DFT results

We ran MACE-MPA-0 (machine-learned potential) on a sheet of Ta2W2S4Te3Se and found that its formation energy is -0.61 eV per atom.

When Co2TiWO8 (Amm2) is calculated with DFT (PBEsol) (remark: not the ground state; doubtful: it includes the strain energy of another functional's geometry), the formation energy is -1.65 eV per atom.

When ordered CdS0.25Se0.375Te0.375 (Pmm2) is calculated with DFT (PBE), the formation energy is -0.38 eV per atom.

When Rb2NaGdF6 (I4/m) is calculated with PBE+U, the formation energy is -3.56 eV per atom.

We ran optB88-vdW on CuIn (Pm-3m) (remark: doubtful: it includes the strain energy of another functional's geometry) and found that its formation energy is 0.18 eV per atom.

When OsIrSe4 (P2/m) is calculated with DFT (PBE) (remark: doubtful: it includes the strain energy of another functional's geometry), the formation energy is -0.02 eV per atom.

When LaPd2Ga3 (P6/mmm) is calculated with r2SCAN meta-GGA, the formation energy is -0.81 eV per atom.

When CaRuO3 (Imma) is calculated with MACE-MPA-0 (machine-learned potential), the formation energy is -1.94 eV per atom.

We ran r2SCAN meta-GGA on Cs4CdPb3Br12 (Im-3m) and found that its formation energy is -1.59 eV per atom.

We ran rev-vdW-DF2 on GeBi3SbSe7 (P3m1) and found that its formation energy is -0.34 eV per atom.

We ran DFT (PBE) on PbSnSeTe (R3m) and found that its formation energy is -0.42 eV per atom.

When NiCoB2 (Pmn2_1) is calculated with DFT (PBEsol), the formation energy is -0.38 eV per atom.

When CrTiCN (Pmmm) is calculated with PET-OMat-S (machine-learned potential), the formation energy is -0.68 eV per atom.

We ran DFT (PBEsol) on ordered In1.5Al0.5O3 (Cm) and found that its formation energy is -1.91 eV per atom.

When Ta2NbVO10 (Amm2) is calculated with DFT (PBE), the formation energy is -2.60 eV per atom.

When HgInAl (F-43m) is calculated with DFT (PBE), the formation energy is 0.17 eV per atom.